| Crystal | Space group | Method | Field gradient Vzz (Ga) [×10²¹ V/m²] | Field gradient's asymmetry (Ga) | Quadrupole coupling size (Ga) [MHz] | Highest NQR line (Ga) [MHz] |
|---|---|---|---|---|---|---|
| HgGaCl4 | P-1 | r2SCAN+rVV10 | 4.85 | 0.35 | 20.1 | 10.2 |